DFT results

We ran r2SCAN+U+rVV10 on KNiRhBr6 (space group P312, trigonal) and found that its electron density-of-states effective mass is 7.1 m_0, its conduction-band effective DOS at 300 K is 4.7e+20 per cm³, its separation between the lowest conduction band and the next one of the same spin is 0.06 eV, its energy separation to the opposite-spin conduction band minimum is 0.03 eV, its hole effective mass mh* is 7.5 m_0 and its effective hole mass for density of states calculations is 9.8 m_0.
When YSBr (space group Pmmn) is calculated with r2SCAN+rVV10 shifted to the HSE06 gap, the real part of the refractive index for E ∥ a at 589 nm is 2.20, the index of refraction for b-polarized light (589 nm) is 2.24 and the n (E ∥ c, λ = 589 nm) is 2.10.
We ran r2SCAN+rVV10 on K3CeAc2S6 (space group C2/m, monoclinic) and found that its electron density-of-states effective mass is 11 m_0, its conduction-band effective DOS at 300 K is 9.7e+20 per cm³, its separation between the lowest conduction band and the next one of the same spin is 0.00 eV, its energy separation to the opposite-spin conduction band minimum is 0.06 eV, its effective hole mass for density of states calculations is 19 m_0 and its effective density of states in the valence band at 300 K is 2.1e+21 per cm³.
We ran r2SCAN+rVV10 on Na3Mn2UTe6 (space group C2/m, monoclinic) and found that its formation enthalpy is -0.88 eV per atom.
We ran r2SCAN on Na4Bi3MnS8 (space group R-3m, rhombohedral) and found that its V/N is 22.7 A^3/atom.
We ran r2SCAN on LaPdP (space group P63/mmc, hexagonal) and found that its interband part of Im ε(ω) at a photon energy of 3 eV is 13 and its interband part of Im ε(ω) at a photon energy of 5 eV is 9.1.
We ran r2SCAN on Na6HfF12 (space group P-1) and found that its calculated electronic band gap is 0.85 eV.
We ran r2SCAN+rVV10 on Ba10N5ICl4 (space group R-3m) and found that its formation enthalpy is -1.59 eV per atom.